{"compound": "BaGe2", "space_group": "R-3m", "method": "rev-vdW-DF2", "remark": "doubtful: it includes the strain energy of another functional's geometry", "formation energy [eV per atom]": -0.46}
{"compound": "WTa₂S₂Se₄", "space_group": "Cm", "method": "MS0", "remark": "doubtful: it includes the strain energy of another functional's geometry", "formation energy [eV per atom]": -0.78}
{"compound": "Hf-Ti-Ir compound HfTiIr₂", "space_group": "Imma", "method": "optB88-vdW", "formation energy [eV per atom]": -0.93}
{"compound": "In₄BP₅", "space_group": "R3m", "method": "PET-OMat-S (machine-learned potential)", "formation energy [eV per atom]": 0.00}
{"compound": "yttrium gold silicide (YAuSi)", "space_group": "P6₃mc", "method": "hybrid DFT (HSE06)", "formation energy [eV per atom]": -0.91}
{"compound": "CdB2SiO6", "space_group": "R-3", "method": "SCAN+rVV10", "formation energy [eV per atom]": -2.54}
{"compound": "SnAu2Sb", "space_group": "Pm", "method": "DFT (r2SCAN)", "formation energy [eV per atom]": -0.05}
{"compound": "Li2TlBiI4Br2", "space_group": "P1", "method": "DFT-PBEsol", "formation energy [eV per atom]": -1.05}
{"compound": "Pd-Co-Sn compound PdCo₂Sn₄", "space_group": "R3̄m", "method": "BEEF-vdW", "formation energy [eV per atom]": -0.11}
{"compound": "Rh-In compound RhIn₂", "space_group": "I4/mcm", "method": "N12", "formation energy [eV per atom]": -0.38}
{"compound": "Cd4SSe2Te", "space_group": "Cm", "method": "hybrid DFT (HSE06)", "formation energy [eV per atom]": -0.71}
{"compound": "ReSTe", "space_group": "F4̄3m", "method": "rev-vdW-DF2", "formation energy [eV per atom]": -0.47}